{"formula": "orthorhombic Mg₂MnSe₃(100)", "sg": "Imm2", "case": "6.3 Å film", "xc": "optPBE-vdW", "remark": "not the ground state", "E_vac − E_CBM [eV]": 4.5}
{"formula": "tetragonal Rh₂NiGa₃", "sg": "P4/mmm", "xc": "HSE12+SOC", "density of states within about 0.2 eV of the Fermi energy [states/eV per atom]": 0.322}
{"formula": "Ca2Zn4GeSi3", "sg": "P-4m2", "xc": "r2SCAN meta-GGA", "cell length a [Å]": 4.187, "c lattice constant [Å]": 10.43}
{"formula": "tetragonal TaMo₂", "sg": "I4/mmm", "case": "neutral tantalum antisite on the molybdenum site, 27-atom cell", "xc": "HSE06 hybrid DFT", "density of states within about 0.4 eV of the Fermi energy [states/eV per atom]": 0.421}
{"formula": "tetragonal Hf₅Bi₄(001)", "sg": "I4/m", "case": "5.7 Å film", "xc": "r2SCAN+D3(BJ)", "density of states within about 0.2 eV of the Fermi energy [states/eV per atom]": 0.913}
{"formula": "trigonal MgBe₂P₂(112̄0)", "sg": "P3̄m1", "case": "7.3 Å film", "xc": "BLYP", "E_vac − E_CBM [eV]": 3.3}
{"formula": "orthorhombic AuCu₃In(001)", "sg": "Imma", "case": "19.1 Å film", "xc": "optPBE-vdW", "density of states within about 0.2 eV of the Fermi energy [states/eV per atom]": 0.290}
{"formula": "C15 TaV₂", "sg": "Fd3̄m", "case": "substitutional scandium on the tantalum site, 12.5% Sc", "xc": "HSE06 hybrid DFT", "density of states within about 0.4 eV of the Fermi energy [states/eV per atom]": 1.034}
{"formula": "4H-GeC", "sg": "P6₃mc", "xc": "GFN1-xTB (tight binding)", "calculated energy band gap [eV]": 3.6}
{"formula": "monoclinic Ba₅Sr₂Ca₅", "sg": "C2/m", "xc": "BEEF-vdW", "density of states within about 0.4 eV of the Fermi energy [states/eV per atom]": 1.488}
{"formula": "trigonal NiCu₂(0001)", "sg": "P3̄m1", "case": "12.2 Å film", "xc": "DFT-LDA", "density of states within about 0.2 eV of the Fermi energy [states/eV per atom]": 0.609}
{"formula": "tetragonal IrNi₄(100)", "sg": "I4/m", "case": "8.4 Å film", "xc": "HSE06 hybrid DFT", "remark": "doubtful", "work function φ [eV]": 4.5}
{"formula": "tetragonal Pd₄Zn₂SnGe", "sg": "P4/mmm", "xc": "HSEsol", "density of states within about 0.4 eV of the Fermi energy [states/eV per atom]": 0.305}
{"formula": "tetragonal V₂Co₂Zn(100)", "sg": "P4/mbm", "case": "10.1 Å film", "xc": "r2SCAN meta-GGA", "remark": "doubtful", "total magnetic moment per atom [μ_B/atom]": 0.3}
{"formula": "hexagonal BaRh₂In₉", "sg": "P6/mmm", "case": "substitutional cadmium on the indium site (10-fold site), 1 in 18", "xc": "r2SCAN meta-GGA", "cell length a [Å]": 8.891, "c lattice constant [Å]": 4.292, "mean distance between the dopant and its 10 nearest neighbours [Å]": 3.143, "ΔV/V (per-atom volumes) [%]": -0.363}
{"formula": "TaPd₆Cu₅", "case": "film, in (010) orientation,, about 12 Å thick ({110} on the underlying tetragonal axes), with Ni for the outermost Cu", "xc": "DFT-LDA", "remark": "doubtful", "work function φ [eV]": 5.1}